compound & symmetry & system & theory & remark & result \\
\hline
TiI₄* + AlH₃* ⟶ AlH₃I* + TiI₃* step at the Al-terminated γ-TiAl (110) slab & - & - & rev-vdW-DF2 & this method puts whole depositions too far uphill; an adsorbed state has a lower form, perhaps behind a barrier; a bond is so stretched that an adsorbate may be little more than its pieces & reaction energy (each species adsorbed separately) -1.95 eV \\
gaseous HfCl2Br2 & - & name: dibromodichlorohafnium & ωB97M-V without VV10//ωB97X-D3(BJ) & not checked against measurements & mean static electronic polarizability 16.2 Å³ \\
Si(001)-(2×1) with H on the surrounding sites and one subsurface As atom right under the reaction site & - & reaction SiH2Cl2(g) → SiH2Cl* + Cl* (dissociative adsorption) at the two atoms of one dimer (bare Si and bare Si), 2.36 nm² simulation cell & r2SCAN+rVV10 & not checked against measurements & adsorption energy before reaction (negative if bound) -0.37 eV; reaction energy (from the separated reactants to the product) -1.52 eV \\
bare α-Al₂O₃ (0001) substrate & - & C atom (in C5HF6O2; bonded to O and 2 C; one of 2 alike) of reacted hexafluoroacetylacetone (enol) (split into C5HF6O2 (on Al) and H (on O)), adsorption density 0.73 nm⁻² & r2SCAN on r2SCAN+rVV10 geometries & other products may be lower & range of the initial-state C 1s shifts over the like atoms (highest less lowest) 0.08 eV \\
amorphous HfF4 & - & reaction Hf* + 4 F* + Al(CH3)3(g) → Hf vacancy + HfF3(CH3)(g) + AlF(CH3)2(g) at a top Hf atom (originally bonded to 6 F), 1.39 nm² cell & ωB97M-V//r2SCAN+rVV10 & r2SCAN+rVV10 missed its lab check on which materials etch; one site of one small amorphous model & overall reaction energy per atom removed 3.14 eV \\
bilayer of GaSe-type Ga2SSe (Se-Ga-Ga-S from the bottom) on H-MoTe2 in AbA AbbA stacking & - & sites labeled bottom to top, uppercase for anions and lowercase for cations, strained to the same lattice parameter & LDA & not checked against measurements & energy relative to AbA BccB stacking 70.20 meV per unit cell; interlayer spacing between the facing atomic planes 3.972 Å; electrostatic potential step (vacuum above minus below) -216.2 mV \\
non-crystalline SiCN hydrogenated to 21 at.% H (cell formula Si₄₆N₃₂C₂₆H₂₈) & - & one H2O molecule, most stable site in a single supercell, center 2.05 Å from the nearest unperturbed host atom, shortest guest–host distance d(H–H) = 2.00 Å, static & r2SCAN+rVV10 & the glass is a bond-switching model; for the intact gas, which may also react with the glass & Bader charge of the molecule -0.02 e; longest bond length in the molecule 0.978 Å; largest displacement of an atom of the glass 0.50 Å; strain energy of the glass 0.15 eV \\
the reaction CH2NH2* → CH2NH* + H* on Al/Ir-terminated IrAl(110) & - & - & rev-vdW-DF2 & this method missed its lab check & activation barrier from the adsorbed reactant 0.97 eV \\
gas-phase dissociation MoCp2Me → MoCpMe + Cp & - & - & PBE0-D3(BJ)//ωB97X-D3(BJ) & not checked against measurements & bond dissociation energy at 0 K 4.06 eV \\
β-Ga2O3 & C2/m & interstitial Sn, in the lowest form on its migration path & r2SCAN & a rival form or path lies close; not checked against measurements & relaxation volume (charge +2, Fermi level at the valence band top) 25.2 Å³; relaxation volume (charge +2, Fermi level at the conduction band bottom) 39.6 Å³ \\
the gas-phase dissociation CHF2CF2CH2F → CHF2CF2CHF + H & - & parent molecule: 1,1,2,2,3-pentafluoropropane & r2SCAN-D4//ωB97X-D3(BJ) & not checked against measurements & bond dissociation energy at 0 K 4.04 eV \\
InMe3 adsorbed on β-Si3N4(0001) with 6.0 OH and 6.0 NH per nm² & - & adsorbed as the whole molecule, 0.67 per square nanometre & ωB97M-V//r2SCAN+rVV10 & not checked against measurements; the surface is metastable, as it has a lower form & adsorption energy (negative if bound) -0.83 eV \\
a-InZnO (In:Zn = 2:1) & - & In atom (bonded to 5 O at 2.10 to 2.23 Å), no defects, quench #2 & r2SCAN & such values missed their lab check, which had only other elements; a learned potential made the glass & quadrupole coupling C_Q of ¹¹⁵In 218 MHz; field-gradient asymmetry η 0.71 \\
adsorbed Mo(PF₃)₆ on Si-terminated Mo₃Si(110) & - & - & RPBE//rev-vdW-DF2 & the same calculation in rev-vdW-DF2 missed its lab check & adsorption energy (negative if bound) 0.36 eV; formation energy (against Mo(s), HF(g), PH3(g) and H2(g)) -7.58 eV \\
amorphous In-Ga-Zn oxide (In:Ga:Zn = 3:1:1) & - & In atom (bonded to 5 O; 2.90 Å from the defect) at interstitial H (charge -1; as H on metal; nearest metals In at 2.0 Å, In at 2.0 Å, In at 2.8 Å, In at 2.9 Å and In at 3.0 Å) & r2SCAN & not checked against measurements; a learned potential made the glass; usually not the lowest form at this charge; includes a lasting rearrangement of the glass; without the cell's charged background, about 0.2 eV higher per unit of positive charge; with the core hole its sign may differ & initial-state In 1s binding-energy shift (relative to its element's mean in the defect-free film) 0.03 eV; initial-state In 1s binding-energy shift (relative to the same atom without the defect) 0.01 eV \\
COS adsorbed on bare Ir(111) & - & coverage 0.98 per nm², intact & rev-vdW-DF2 & at best metastable, as a reacted form is lower in r2SCAN+rVV10 & shortest bond from adsorbate C to surface Ir 2.00 Å \\
CH₃CH* → CH₃* + CH* on Si-terminated NiSi₂(111) & - & - & RPBE//rev-vdW-DF2 & - & activation barrier from the adsorbed reactant 2.03 eV \\
amorphous SiO2 with 4.1 OH per nm² & - & reaction [C4H9O3P]H* + MoF6 → [C4H9O3P]MoF5* + HF at a full inhibitor layer of butylphosphonic acid (bound by BuPO3H2 + OH* → PC4H10O3* + H2O; 3.4 per nm²), 1.45 nm² cell & r2SCAN+rVV10 & not checked against measurements; from a constrained structure, not a true saddle; one patch of a glass that a learned potential made; the products lie above the transition state; the slab has a lower form; the top may be a constrained point on the way into the layer & transition-state energy (relative to the separated reactants) 0.03 eV \\
step Ti(N(CH₃)₂)* → Ti* + N(CH₃)₂* on the Si/Ti-terminated Ti₅Si₃(0001) surface & - & - & harmonic transition-state theory on rev-vdW-DF2 & this method missed its lab check on barriers; the program warned about an electronic state & log10 of the forward rate constant in s⁻¹ (200 °C) 5.6; log10 of the forward rate constant in s⁻¹ (300 °C) 6.9; log10 of the forward rate constant in s⁻¹ (400 °C) 7.8; log10 of the backward rate constant in s⁻¹ (300 °C, per site at unit coverages) 7.1 \\
non-polar orthorhombic (Pbcn) HfO2 with Ba on 3.12% of the cation sites and compensating vacancies on 1.56% of the O sites & - & clamped to the polar phase's (001) plane at 0% biaxial strain, in its own lowest orientation, one quasi-random Hf31BaO63 cell & r2SCAN+rVV10 & not checked against measurements & energy relative to the polar Pca21 film 85.8 meV per formula unit \\
cubic Ta & Im-3m, #229 & free-standing 0.79 nm diameter [100] nanowire, 9 atoms/cell & RPBE on rescaled r2SCAN geometries & functionals differ widely on its moments; its moments gain little, and may vanish with more k-points & largest atomic magnetic moment 0.00 μB \\
bare anatase TiO₂(101) surface & - & reaction Ti* + HfCl4(g) → [1 Hf in Ti's place]* + TiCl4(g) at a top Ti atom (originally bonded to 5 O), in-plane supercell area: 1.55 nm2 & r2SCAN+rVV10 & not checked against measurements & reaction energy of the conversion 0.09 eV \\
gaseous W(OH) & - & name: hydroxotungsten & binary-encounter-Bethe (BEB) theory on Hartree-Fock orbitals with an ωB97M-V threshold & not checked against measurements; Hartree-Fock's electronic state may differ from DFT's; a ground state's spin is unsure & total electron-impact ionization cross section at 8 eV 0.104 Å²; total electron-impact ionization cross section at 10 eV 0.668 Å²; total electron-impact ionization cross section at 12 eV 1.48 Å²; total electron-impact ionization cross section at 15 eV 2.59 Å²; total electron-impact ionization cross section at 20 eV 4.17 Å²; total electron-impact ionization cross section at 30 eV 6.05 Å² \\
gas-phase reaction Ni(acac)2 + H2O → Ni(OH)(acac) + Hacac & - & acac: acetylacetonato & ωB97M-V//PBE0-D3(BJ) & not checked against measurements; spin-contaminated; a ground state's spin is unsure & reaction enthalpy at 298 K 108.7 kJ/mol; Gibbs energy of reaction at 298 K and 1 bar 82 kJ/mol; Gibbs energy of reaction at 500 K and 1 bar 64 kJ/mol; Gibbs energy of reaction at 700 K and 1 bar 45 kJ/mol \\
AlMe3 adsorbed on fluorinated bixbyite Y2O3(111), with 9.3 F per nm² & - & adsorbed as the whole molecule, 0.52 per square nanometre & RPBE-D3//r2SCAN+rVV10 & not checked against measurements; one of several forms of this termination; counts from the monomer, though the vapour can be largely dimers & adsorption energy (negative if bound) -1.64 eV \\
elementary step AlHCl₂* + * → AlCl₂* + H* on Al₃Ta(110) with Al termination & - & - & harmonic transition-state theory on rev-vdW-DF2 & this method missed its lab check on barriers & log10 of the forward rate constant in s⁻¹ (200 °C) 6.5; log10 of the forward rate constant in s⁻¹ (300 °C) 7.9; log10 of the forward rate constant in s⁻¹ (400 °C) 8.8; log10 of the reaction probability per collision from the gas (300 °C) 0.0 \\
dissociative electron attachment to gas-phase OsBr₃ yielding Br⁻ and OsBr₂ & - & - & r2SCAN-D4//ωB97X-D3(BJ) & not checked against measurements & thermochemical threshold energy at 0 K -0.15 eV \\
free-standing (001) slab of nonpolar orthorhombic (Pbcn) ZrO₂ with 4 cation layers & - & Miller indices referred to a 5.0 × 5.6 × 5.2 Å cell, clean surface & r2SCAN+rVV10 & not checked against measurements; the Pbcn crystal isn't quite a minimum; the film left that phase as it relaxed, and what it became depends on the search & excess energy per surface area (mean of both faces, relative to the crystal) 1.696 J/m²; energy relative to the bulk monoclinic (P21/c) phase 889.8 meV per cation; magnitude of the difference between its faces' vacuum levels 0.00 eV \\
gas-phase dissociative electron attachment e⁻ + toluene → CH2Ph⁻ + H & - & - & B2GP-PLYP-D3(BJ)//ωB97X-D3(BJ) & not checked against measurements & thermochemical threshold energy at 0 K 2.91 eV \\
polar orthorhombic Hf₀.₅Zr₀.₅O₂ (space group 29) with a cation-site Ce fraction of 6.25% & - & (001) film, εxx = εyy = -1%, single SQS cell (Hf₁₅Zr₁₅Ce₂O₆₄), lowest unconstrained switching pathway found, 32 f.u. switched & HSE06 on r2SCAN+rVV10 geometries & - & theoretical band gap (at the transition state) 4.13 eV \\
otherwise hydrogen-terminated Si(110) surface & - & band of the Si-H stretch of SiH bonded to three Si (2 modes per cell) at the reacting site before the step Cl* + H* → HCl(g) (at two bonded surface atoms (Ge-Cl and Ge-H)), slab model with a cell area of 1.3 nm² & rev-vdW-DF2 & - & harmonic wavenumber (intensity-weighted mean) 2107 cm-1 \\
reaction of H₃PO₄ with SiF₃–OSi(OH)₃ (model compound for SiO₂) that cleaves the Si–O linkage in aqueous solution & - & 3 additional explicit water molecules, 1 M etchant, associative mechanism & PBE0-D3(BJ)/SMD//B3LYP-D4 & this method missed its lab check & Gibbs energy of the reactant complex relative to the separated reactants (25 °C) 12.5 kJ/mol; Gibbs energy of the first transition state relative to the separated reactants (Si-O forms and H transfer, 25 °C) 15.9 kJ/mol; Gibbs energy of the first intermediate relative to the separated reactants (adduct, 25 °C) 3.6 kJ/mol; Gibbs energy of the second transition state relative to the separated reactants (Si-O forms, 25 °C) 33.6 kJ/mol; Gibbs energy of the second intermediate relative to the separated reactants (adduct, 25 °C) 20.2 kJ/mol; Gibbs energy of the third intermediate relative to the separated reactants (adduct, 25 °C) 21.8 kJ/mol \\